low-density non-crystalline InGaZnO₄ (mass density 5.53 g/cm³), O atom (bonded to 2 Ga and 1 Zn; 2.95 Å from the defect) at an O vacancy (charge +2; the missing O was bonded to 3 In and 1 Ga; nearest metals Ga at 2.1 Å, In at 2.4 Å, In at 2.4 Å, In at 2.6 Å and In at 3.1 Å) | HSE06 on r2SCAN geometries (remark: such values missed their lab check; a learned potential made the glass) | quadrupole coupling C_Q of ¹⁷O 4.96 MHz